Calculations on Br substituting for S (site 1 of 2) in La4PtSeS2 [P2/m] (1 in 8) with AM05 yield a density of electronic states g(E) within roughly 0.4 eV on either side of the Fermi level of 0.677 states/eV per atom. Calculations on a neutral Sc vacancy in Sc2NbB6 [P6/mmm] (27-atom cell) with DFT-PBEsol yield a density of electronic states g(E) within roughly 0.4 eV on either side of the Fermi level of 0.204 states/eV per atom. Calculations on Fe$_3$Ga$_3$HfIr$_2$RhTi$_2$ [No. 8] with DFT-PBEsol yield a density of electronic states g(E) within roughly 0.4 eV on either side of the Fermi level of 0.314 states/eV per atom and a mixing energy relative to HfTi$_2$Fe$_3$Rh$_3$Ga$_3$ and HfTi$_2$Fe$_3$Ir$_3$Ga$_3$ in the Imm2 structure of 0.751 meV per atom. With DFT-PBEsol, we obtain for Sr4Ti4O11 [Pmm2] a density of electronic states g(E) within roughly 0.4 eV on either side of the Fermi level of 0.288 states/eV per atom, a DOS spin polarization near E$_F$ of 7.24 % and a highest spin moment of any atom of 0.170 μ_B. Calculations on neutral antisite Mn on the La sublattice in Ir$_3$La$_2$MnSi$_4$ [No. 115] (30 atoms per supercell) with DFT-r2SCAN yield a density of electronic states g(E) within roughly 0.4 eV on either side of the Fermi level of 0.549 states/eV per atom, a DOS spin polarization near E$_F$ of -0.33 %, a net magnetic moment of the simulation cell (spin only) of 14.07 μ_B and a highest spin moment of any atom of 4.255 μ_B. Calculations on the neutral Au vacancy in AuGe$_3$Sr$_2$ [No. 69] (24 atoms per supercell) with DFT-PBEsol yield a density of electronic states g(E) within roughly 0.4 eV on either side of the Fermi level of 0.311 states/eV per atom. With AM05, we obtain for neutral antisite Sr on the Pt sublattice in CoNPtSr$_2$ [No. 123] (30 atoms per supercell) a density of electronic states g(E) within roughly 0.4 eV on either side of the Fermi level of 0.469 states/eV per atom. With optB88-vdW, we obtain for Zn incorporated on the Pd sublattice (site 4 of 4) in GaPd$_9$Sn$_2$ [No. 123] (11.1% Zn-doped) a density of electronic states g(E) within roughly 0.4 eV on either side of the Fermi level of 0.327 states/eV per atom. With DFT (LDA), we obtain for Sn incorporated on the Al sublattice in Al$_4$CuPd$_2$ [No. 123] (site fraction 1/16) a density of electronic states g(E) within roughly 0.4 eV on either side of the Fermi level of 0.289 states/eV per atom. Calculations on Zn incorporated on the Fe sublattice (site 2 of 3) in Fe$_5$Hf$_6$Ni [No. 12] (site fraction 1/10) with DFT-PBEsol yield a density of electronic states g(E) within roughly 0.4 eV on either side of the Fermi level of 0.734 states/eV per atom, a net magnetic moment of the simulation cell (spin only) of 0.000 μ_B and a highest spin moment of any atom of 0.000 μ_B. Calculations on S incorporated on the Br sublattice in Br$_2$I$_2$OW [No. 12] (10% S-doped) with optPBE-vdW yield a density of electronic states g(E) within roughly 0.4 eV on either side of the Fermi level of 0.343 states/eV per atom. Calculations on LaZnAl [P4/nmm] with DFT (LDA) yield a density of electronic states g(E) within roughly 0.4 eV on either side of the Fermi level of 0.798 states/eV per atom. Calculations on In incorporated on the Ta sublattice (next to 6 S) in S$_3$SeTaW [No. 1] (site fraction 1/4) with HSE06+D3(BJ) (remark: doubtful: the cells may differ in a second way, such as a distortion that only some of them made, so their differences needn't come from the stated change) yield a density of electronic states g(E) within roughly 0.4 eV on either side of the Fermi level of 0.237 states/eV per atom. With MN15-L, we obtain for HfTiSSe2Te [Pm] a density of electronic states g(E) within roughly 0.4 eV on either side of the Fermi level of 0.200 states/eV per atom. With r²SCAN-L, we obtain for PPt$_5$Sn [No. 123] a density of electronic states g(E) within roughly 0.4 eV on either side of the Fermi level of 0.372 states/eV per atom. Calculations on HfSn$_6$V$_6$ [No. 191] with optB88-vdW yield a density of electronic states g(E) within roughly 0.4 eV on either side of the Fermi level of 0.670 states/eV per atom. Calculations on C$_7$Hf$_5$Ta$_2$ [No. 2] with DFT-r2SCAN yield a density of electronic states g(E) within roughly 0.4 eV on either side of the Fermi level of 0.189 states/eV per atom. With SOGGA, we obtain for Ge substituting for Ga (next to 4 N) in Ga3Al2N4P [Cm] (1 in 9) a density of electronic states g(E) within roughly 0.4 eV on either side of the Fermi level of 0.150 states/eV per atom. With DFT (LDA), we obtain for Pb substituting for Sn in TiPt6Sn [P4/mmm] (1 in 4) a density of electronic states g(E) within roughly 0.4 eV on either side of the Fermi level of 0.464 states/eV per atom. Calculations on CrGaV$_6$ [No. 200] with DFT-PBEsol yield a density of electronic states g(E) within roughly 0.4 eV on either side of the Fermi level of 1.044 states/eV per atom, a VRH shear modulus G of 84.45 GPa, a Hill-averaged Young's modulus of 222.3 GPa, an elastic stiffness c11 of 333.7 GPa, an elastic stiffness c12 of 135.0 GPa and an elastic stiffness c44 of 75.76 GPa. With DFT-r2SCAN, we obtain for SiTa$_3$ [No. 82] a density of electronic states g(E) within roughly 0.4 eV on either side of the Fermi level of 0.601 states/eV per atom. Calculations on GePtSn [No. 216] with rev-vdW-DF2 yield a density of electronic states g(E) within roughly 0.4 eV on either side of the Fermi level of 0.419 states/eV per atom. Calculations on the neutral Ca vacancy in CaInMg [No. 62] (24 atoms per supercell) with MS-B86bl yield a density of electronic states g(E) within roughly 0.4 eV on either side of the Fermi level of 0.609 states/eV per atom. Calculations on As substituting for V in WV2O6 [P42/mnm] (1 in 8) with DFT-PBEsol (remark: doubtful: the cell isn't fully relaxed) yield a density of electronic states g(E) within roughly 0.4 eV on either side of the Fermi level of 0.483 states/eV per atom, a DOS spin polarization near E$_F$ of 56.72 %, a net magnetic moment of the simulation cell (spin only) of 13.62 μ_B and a highest spin moment of any atom of 1.446 μ_B.